Simulation summary

crystal  symmetry  functional  result
BiO2  R3m  DFT (r2SCAN)  mean net atomic charge of Bi from Bader analysis 2.25 e; mean net atomic charge of O from Bader analysis -1.12 e
La₂MgSb₂  P4/mbm  r²SCAN+rVV10  mean net atomic charge of La from Bader analysis 1.39 e; mean net atomic charge of Mg from Bader analysis 0.87 e; mean net atomic charge of Sb from Bader analysis -1.83 e
Sr2InZrS5  Cmc21  DFT (r2SCAN)  mean net atomic charge of Sr from Bader analysis 1.54 e; mean net atomic charge of In from Bader analysis 1.32 e; mean net atomic charge of Zr from Bader analysis 1.94 e; mean net atomic charge of S from Bader analysis -1.27 e
F₇KPdZr  Pnna  DFT (r2SCAN)  mean net atomic charge of K from Bader analysis 0.92 e; mean net atomic charge of Pd from Bader analysis 1.36 e; mean net atomic charge of Zr from Bader analysis 2.88 e; mean net atomic charge of F from Bader analysis -0.74 e